DFT results

r²SCAN+rVV10 gives C₁₁H₈Br₂N₄ (Cc) a minimum hydrogen–nitrogen bond distance d_min of 1.01 Å, a minimum carbon–hydrogen bond distance d_min of 1.08 Å, a minimum carbon–nitrogen bond distance d_min of 1.28 Å, a dNN(C–C) of 1.38 Å and a minimum carbon–bromine bond distance d_min of 1.90 Å.

HSE06 predicts that Br1 I3 Pb2 (P6₃mc) has a theoretical Eg (direct) of 2.96 eV, a theoretical band-gap energy (incl. SOC) of 2.15 eV and a theoretical Eg^dir (with SOC) of 2.15 eV.

r2SCAN gives Eu1 Tl3 (Pm3̄m) a minimum europium–thallium bond distance d_min of 3.43 Å.

r2SCAN predicts that Ga3 Ir1 Sr3 (C2/m) has a 11 component of the elastic stiffness tensor in Voigt notation of 51.3 GPa, a 12 component of the elastic stiffness tensor in Voigt notation of 30.0 GPa, a 13 component of the elastic stiffness tensor in Voigt notation of 28.2 GPa, a 22 component of the elastic stiffness tensor in Voigt notation of 42.5 GPa, a 23 component of the elastic stiffness tensor in Voigt notation of 47.0 GPa and a 33 component of the elastic stiffness tensor in Voigt notation of 70.5 GPa.

r2SCAN gives Ra2BiAmO6 (C2/m) a cell volume per atom of 17.3 Å³/atom.

r2SCAN predicts that In3 La2 Pt4 Sn1 (P4̄m2) has a reflectance at a wavelength of 450 nm of 39 %, a reflectance at a wavelength of 550 nm of 53 %, a reflectance at a wavelength of 633 nm of 58 % and a reflectance at a wavelength of 650 nm of 59 %.

r²SCAN shifted to the HSE06 gap gives O6 Te1 W1 (Fm3̄m) a long-wavelength refractive index of 2.11, an ε∞ of 4.44, a n(589 nm) of 2.18, an Abbe number (νd) of 20, a threshold energy for direct absorption of 1 per micrometer of 4.26 eV and a theoretical E_onset − Eg of 0.92 eV.

r2SCAN predicts that C2 Fe1 Mn1 Sr1 (I4̄m2) has a bulk modulus B of 92 GPa.

r2SCAN predicts that V2Mo7 (P-3m1) has a bulk modulus B of 258 GPa.

r2SCAN predicts that Mg4 Pt5 Sc1 (P4/mmm) has a reflectance at a wavelength of 450 nm of 58 %, a reflectance at a wavelength of 550 nm of 66 %, a reflectance at a wavelength of 633 nm of 69 % and a reflectance at a wavelength of 650 nm of 69 %.

r2SCAN predicts that Ba2 Ga5 Zn3 (Ibam) has a color coordinate L* of 79, a CIELAB a* (+ red, − green) of 1, a color parameter b* of 0.00 and a chroma C* of 1.

r2SCAN gives Al1 Hf1 Ir1 (Pnma) a 44 component of the elastic stiffness tensor in Voigt notation of 80.3 GPa, a 55 component of the elastic stiffness tensor in Voigt notation of 8.0 GPa and a 66 component of the elastic stiffness tensor in Voigt notation of 65.3 GPa.

r2SCAN gives F4 Zr1 (P2₁/c) a 11 component of the elastic stiffness tensor in Voigt notation of 149 GPa, a 12 component of the elastic stiffness tensor in Voigt notation of 98.5 GPa, a 13 component of the elastic stiffness tensor in Voigt notation of 69.4 GPa, a 22 component of the elastic stiffness tensor in Voigt notation of 142 GPa, a 23 component of the elastic stiffness tensor in Voigt notation of 76.5 GPa and a 33 component of the elastic stiffness tensor in Voigt notation of 193 GPa.

HSE06 gives Cl6 Li2 Mg1 Sr1 (R3) a theoretical electronic band gap of 6.89 eV.

r2SCAN gives Au1 Nb1 Ti1 Zn1 (Pmmm) a T_vis of a 10 nm film of 29 %, a spectral width of the hyperbolic regime of 0.00 eV and a ⟨ε2^inter⟩ (800–2500 nm) of 42.

r2SCAN predicts that Cu6 F11 O1 (P1) has a modulus of elasticity in shear of 32.0 GPa, a tensile modulus of 86.6 GPa, a ν of 0.36, a calculated density of 5.02 g/cm^3, a bulk modulus of elasticity of 96.4 GPa and a Ranganathan–Ostoja-Starzewski anisotropy index of 2.5.